Calculated properties

Crystal & Space group & System & Functional & Remark & Result \\
\hline
amorphous InGaZnO$_4$ quenched at 270 K/ps & - & O atom (bonded to 1 Ga and 3 Zn at 1.92 to 2.06 Å), defect-free, quenched sample 1 & HSE06 on r2SCAN geometries & such values missed their lab check; a learned potential made the glass & quadrupole coupling C_Q of ¹⁷O -3.31 MHz \\
t-ZrO$_2$:Gd (P42/nmc) with 6.25% Gd on the cation sublattice and 1.56% charge-compensating V_O on the O sublattice & - & stress-free, one quasi-random Zr30Gd2O63 cell & r2SCAN+rVV10 & this method missed its lab check & energy relative to the polar Pca21 phase -2.6 meV per formula unit \\
carborundum & P6$_3$mc, No. 186 & (1,2) stacking fault on (0001), 4H polytype, Zhdanov numbers counted towards the Si face & PBEsol on r2SCAN geometries & - & step in an electron's potential energy across the fault (going towards the cation face) 0.060 eV \\
gas-phase dissociative ionization e⁻ + AlMe2(PH3) → AlMe2 + PH3⁺ + 2 e⁻ & - & - & CCSD(T)//ωB97X-D3(BJ) & not checked against measurements & thermochemical threshold energy at 0 K 10.21 eV \\
gas-phase ligand-exchange reaction BBr$_3$ + BH$_3$ → BHBr$_2$ + BH$_2$Br & - & - & ωB97M-V//ωB97X-D3(BJ) & not checked against measurements & reaction enthalpy at 298 K -26.4 kJ/mol; Gibbs energy of reaction at 100 °C and 1 bar -35.6 kJ/mol; Gibbs energy of reaction at 200 °C and 1 bar -38.0 kJ/mol; Gibbs energy of reaction at 300 °C and 1 bar -40.3 kJ/mol; Gibbs energy of reaction at 400 °C and 1 bar -42.5 kJ/mol \\
clean Ru(0001) & - & reaction [C6H17N2Si]* + Ru(dmbd)(CO)3 → [C6H17N2Si]Ru(dmbd)(CO)2* + CO (Ru(dmbd)(CO)3 = tricarbonyl(2,3-dimethylbutadiene)ruthenium) at a full inhibitor layer of bis(dimethylamino)dimethylsilane (bound by SiMe2(NMe2)2 → SiC6H17N2* + ½ H2; 1.9 per nm²), 1.57 nm² cell, gas at 10 Pa & transition-state theory on r2SCAN+rVV10 & not checked against measurements; an unconfirmed saddle; with estimated vibrations & log10 of the net rate per site in s⁻¹, ignoring competing reactions (150 °C) -15.9; log10 of the net rate per site in s⁻¹, ignoring competing reactions (250 °C) -13.4; log10 of the net rate per site in s⁻¹, ignoring competing reactions (350 °C) -11.7 \\
overall ALD reaction Mo(CH$_2$CHCHCH$_2$)$_3$(g) + 6 N$_2$H$_4$(g) → Mo(s) + 12 HCN(g) + 15 H$_2$(g) & - & - & RPBE//rev-vdW-DF2 & this method missed its lab check, putting depositions too far uphill & electronic reaction energy 10.45 eV; reaction free energy with each gas at 1 bar (200 °C) -6.98 eV; reaction free energy with each gas at 1 bar (300 °C) -9.79 eV; reaction free energy with each gas at 1 bar (400 °C) -12.63 eV \\
gas-phase reaction TaBr5 + H2S → TaBr4(SH) + HBr & - & - & transition-state theory on r2SCAN-D4//PBE0-D3(BJ) & not checked against measurements; the saddle lies below the separated products; the barrier from the reactants' complex may be much higher & log10 of the rate per molecule in s⁻¹ under 100 Pa of the co-reactant (200 °C) 0.2; log10 of the rate per molecule in s⁻¹ under 100 Pa of the co-reactant (300 °C) 0.6; log10 of the rate per molecule in s⁻¹ under 100 Pa of the co-reactant (400 °C) 0.8 \\
a-InGaZnO (In:Ga:Zn = 2:1:1) & - & O atom (neighbours Ga at 2.01 Å (which has 5 O), In at 2.07 Å (5 O), In at 2.08 Å (6 O), Zn at 2.18 Å (5 O)), defect-free, quenched sample 2, rearranged to a lower form, 1 eV broadening, energy scale calibrated to ZnO's measured peak & r2SCAN with a full core hole & not checked against measurements; a learned potential made the glass & peak cross-section of the O K-edge absorption (1st of 3 peaks) 1.18 Mb; peak cross-section of the O K-edge absorption (2nd of 3 peaks) 0.75 Mb; peak cross-section of the O K-edge absorption (3rd of 3 peaks) 0.59 Mb \\
isolated neutral C–Ba atom pair & - & lowest electronic state found, relative to the separate atoms & scalar-relativistic r2SCAN & not checked against measurements & interaction energy (0.15 Å apart) 10861.6 eV; interaction energy (0.2 Å apart) 6250.5 eV; interaction energy (0.25 Å apart) 3861.5 eV; interaction energy (0.3 Å apart) 2544.2 eV; interaction energy (0.35 Å apart) 1771.2 eV; interaction energy (0.4 Å apart) 1279.1 eV \\
gas-phase AsH$_2$⁺ production via e⁻ + AsH$_2$(CF$_3$) → AsH$_2$⁺ + CF$_3$ + 2e⁻ & - & - & ωB97M-V//ωB97X-D3(BJ) & not checked against measurements & thermochemical threshold energy at 0 K 12.07 eV \\
monoclinic (P21/c) Hf0.5Zr0.5O2 with Ti on 12.5% of the cation sites & - & stress-free, one quasi-random Hf14Zr14Ti4O64 cell & r2SCAN+rVV10 & - & mean static permittivity (at fixed strain) 21.0; lowest principal static permittivity (at fixed strain) 16.3; middle principal static permittivity (at fixed strain) 22.4; highest principal static permittivity (at fixed strain) 24.3 \\
pseudomorphic Ir on Au(110) & - & - & RPBE & the same calculation in r2SCAN+rVV10 missed its lab check on wetting; includes a change of the substrate itself; a form with a torn or sheared substrate is lower & energy per atom to add monolayer 1 from the unstrained bulk metal (negative if it wets) 1.91 eV; change in surface energy from the first monolayer, against the bulk metal 2.45 J/m²; binding energy per atom of the first monolayer against free atoms (positive if bound) 4.62 eV; energy per atom to bury the first monolayer under the substrate's top layer -0.35 eV \\
dissociative electron attachment to gas-phase TaFCl$_3$ yielding TaFCl$_2$⁻ + Cl & - & - & CCSD(T)//ωB97X-D3(BJ) & not checked against measurements & thermochemical threshold energy at 0 K 2.92 eV \\
a-InGaZnO (In:Ga:Zn = 4:2:3) & - & H atom (of a hydroxyl; nearest O at 0.989 and 1.73 Å; its O has Zn at 2.10 Å (which has 4 O), In at 2.16 Å (6 O), In at 2.25 Å (6 O)) at interstitial H (charge +1; as a hydroxyl; nearest metals Zn at 2.4 Å, Zn at 2.5 Å, Ga at 2.6 Å, In at 2.7 Å and In at 2.8 Å) & HSE06 on r2SCAN geometries & such values missed their lab check, which had only other elements; a learned potential made the glass & quadrupole coupling C_Q of ²H 0.216 MHz; field-gradient asymmetry η 0.04 \\
diamond cubic elemental silicon & Fd-3m, No. 227 & N interstitial next to a H interstitial, charge 0, C1 symmetry & PBEsol at r2SCAN's lattice & the structure may be metastable in r2SCAN & bond length N-H (at the defect, 64-site cell, one k-point) 1.033 Å \\
SiO$_2$(101) (α-cristobalite, single SiOH: 4.9 nm⁻²) & - & surface O atom (bonded to Si, and to Ti of the adsorbate; 0.1 Å below the adsorbate-free surface's top heavy atom) beside reacted Ti(NEtMe)4 (turned into C12H33N4Ti (with H from the slab, on O)), coverage 0.61 per nm² & HSE06 ΔSCF on r2SCAN+rVV10 geometries & its lab check passed, but had no case like this; other products may be lower & core-level O 1s binding energy (from the vacuum level of the adsorbate-free surface, calibrated to one measured line) 535.67 eV; core-level O 1s binding-energy shift (relative to the substrate's own line) -2.28 eV \\
reaction step Ta(NH)I(ad) → Ta(HI)N(ad) over ε-TaN(10-11) with nitrogen termination & - & - & rev-vdW-DF2 & this method puts whole depositions too far uphill & reaction energy (each species adsorbed separately) 2.09 eV \\
hydroxyl-covered monoclinic HfO$_2$(-111) with OH densities of 2.3 nm⁻² (terminal) and 2.3 nm⁻² (bridging) & - & Hf atom (bonded to 3 N and 5 C) of intact adsorbed HfCp(NMe2)3, coverage 0.76 per nm² & r2SCAN ΔSCF on r2SCAN+rVV10 geometries & not checked against measurements; less sure for a transition metal in a compound & core-level Hf 4f7/2 binding-energy shift (relative to Hf bonded to 3 N and 5 C in gaseous HfCp(NMe2)3) 0.78 eV; initial-state part of the Hf 4f7/2 shift (relative to Hf bonded to 3 N and 5 C in gaseous HfCp(NMe2)3) 1.65 eV; final-state (screening) part of the Hf 4f7/2 shift (relative to Hf bonded to 3 N and 5 C in gaseous HfCp(NMe2)3) -0.87 eV \\
hcp cobalt metal & - & substitutional Zn & DFT (PBEsol) & - & local moment on the solute 0.0 μB; change in the total moment from the defect -2.3 μB \\
a-InGaZnO (In:Ga:Zn = 1:1:4) & - & Zn atom (bonded to 4 O; 2.50 Å from the defect) at an O vacancy holding two H (charge +2; as one H on metal and a hydroxyl; the missing O was bonded to 1 In and 3 Zn; nearest metals Zn at 1.9 Å, Zn at 2.0 Å, Zn at 2.4 Å, In at 2.6 Å and Ga at 3.1 Å) & HSE06 on r2SCAN geometries & such values missed their lab check; a learned potential made the glass & quadrupole coupling C_Q of ⁶⁷Zn -21.1 MHz \\
the aqueous cleavage of the Ge-H bond of GeH(GeH3)2-H (a cluster model of germanium) by OH⁻ & - & 1 further explicit water, etchant at 1 mol/L, direct path with no adduct & ωB97M-V/SMD//B3LYP-D4 & this method missed its lab check; with so few waters the separated reactants lie too high, so the etchant seems too reactive & Gibbs energy of the reactant complex relative to the separated reactants (25 °C) 25.4 kJ/mol; Gibbs energy of the intermediate relative to the separated reactants (with the bond broken and a new group on the center, 25 °C) 93.1 kJ/mol; Gibbs energy of the second transition state relative to the separated reactants (H transfer, 25 °C) 99.8 kJ/mol; Gibbs energy of the product complex relative to the separated reactants (25 °C) 21.5 kJ/mol \\
the reaction Ti(CH3)Cl3* → TiCl3* + CH3* on Si-terminated C54-TiSi2(111) & - & - & harmonic transition-state theory on optB88-vdW//rev-vdW-DF2 & the same calculation in rev-vdW-DF2 missed its lab check on barriers; the surface itself rearranges & log10 of the forward rate constant in s⁻¹ (200 °C) 10.3; log10 of the forward rate constant in s⁻¹ (300 °C) 10.7; log10 of the forward rate constant in s⁻¹ (400 °C) 11.0; log10 of the backward rate constant in s⁻¹ (300 °C, per site at unit coverages) 7.4; log10 of the reaction probability per collision from the gas (300 °C) 0.0 \\
bare Pt(111) & - & reaction Mo(NMe2)4 → C8H23MoN4* + H* (by C-H scission; Mo(NMe2)4 = tetrakis(dimethylamido)molybdenum), 1.07 nm² cell, gas at 10 Pa & transition-state theory on optB88-vdW//r2SCAN+rVV10 & r2SCAN+rVV10 missed its lab check on sticking probabilities; its electronic state is in doubt; with estimated vibrations & log10 of the reaction probability per collision (250 °C) 0.0 \\
wurtzite AlN with 12.5% Sr and 12.5% Sn on the cation sublattice & - & stress-free, one quasi-random Al36Sr6Sn6N48 cell & HSE06 hybrid DFT & - & static permittivity perpendicular to c (at fixed strain) 9.41; static permittivity along c (at fixed strain) 10.55 \\
gaseous MoO2Cl2(SMe2)⁻ & - & doublet, anion of: dichloro(dimethyl sulfide)dioxomolybdenum & ωB97X-D3(BJ) & - & Hirshfeld spin population on each O atom 0.07; Hirshfeld spin population on each Cl atom 0.05; Hirshfeld spin population on the dimethyl sulfide ligand 0.02 \\
gas-phase dissociation Cu(OH)(Me-amd) → Cu(OH) + Me-amd & - & Me-amd: N,N'-dimethylacetamidinato & PBE0-D3(BJ)//ωB97X-D3(BJ) & not checked against measurements & bond dissociation energy at 0 K 2.77 eV \\
aqueous reaction between the HF$_2$⁻ anion and SiH$_3$-H that breaks the Si–H bond & - & 3 further explicit waters, etchant at 1 mol/L, associative path & r2SCAN-D4/SMD//B3LYP-D4 & this method missed its lab check; the change with temperature is unreliable & log10 of the Eyring rate per bond in s⁻¹ (80 °C, 1 mol/L of etchant) 1.7 \\
a-Al$_2$O$_3$ slab with 7.2 surface OH per nm² & - & reaction [C2H5O]* + MoO2Cl2 → Cl* + [C2H5O]MoO2Cl at a full inhibitor layer of ethanol (bound by EtOH + OH* → C2H5O* + H2O; 5.4 per nm²), 1.11 nm² cell & ωB97M-V//r2SCAN+rVV10 & not checked against measurements; one patch of a glass that a learned potential made; the separated products may be too high; the slab has a lower form & reaction energy (from the separated reactants to the separated products) -0.07 eV \\
gas-phase reaction Y(OEt)3 → Y(OEt)2 + OEt & - & - & a collision-limit estimate on r2SCAN-D4//PBE0-D3(BJ) & not checked against measurements & log10 of an upper bound on the high-pressure rate constant in s⁻¹ (200 °C) -29.1; log10 of an upper bound on the high-pressure rate constant in s⁻¹ (300 °C) -20.7; log10 of an upper bound on the high-pressure rate constant in s⁻¹ (400 °C) -14.9 \\
atomic P adsorbed on Si-terminated PtSi(011) (axes b < a < c) & - & - & rev-vdW-DF2 & - & shortest bond from adsorbate P to surface Si 2.22 Å; shortest bond from adsorbate P to surface Pt 2.47 Å \\
Al(CH$_2$CHCH$_2$)(N(CH$_3$)$_2$) adsorbed on Al/Co-terminated CoAl(110) & - & - & rev-vdW-DF2 & - & shortest bond from adsorbate Al to surface Co 2.24 Å; shortest bond from adsorbate Al to surface Al 2.83 Å; shortest bond from adsorbate C to surface Co 2.07 Å; shortest bond from adsorbate C to surface Al 2.34 Å; shortest bond from adsorbate H to surface Co 1.77 Å; shortest bond from adsorbate N to surface Al 2.12 Å \\